DFT results

Nb3V2Ge (Cmmm) by revTPSS (remark: doubtful: it includes the strain energy of another functional's geometry) → energy of mixing from V5Ge and Nb5Ge in the Cmmm structure 45.03 meV/atom